First-principles data

We ran r2SCAN on a (112̄0)-oriented surface of ordered KHgAs₀.₅Sb₀.₅ [P3m1] (7.0 Å slab) and found that its surface energy is 0.3 J/m2. When FrLuS2 [R-3m] is calculated with r2SCAN, the volume is 29 Å³/atom.